{"formula": "C10H17N7O2", "sg": "P-1, no. 2", "xc": "r²SCAN+rVV10", "DOS effective mass md* of the conduction band [m_0]": 18, "CB effective density of states at 300 K [cm⁻³]": 1.9e+21, "splitting between the lowest and second-lowest conduction bands [eV]": 0.00, "effective hole mass [m_0]": 3.6, "mh* (DOS) [m_0]": 6.5, "NV (300 K) [cm⁻³]": 4.1e+20}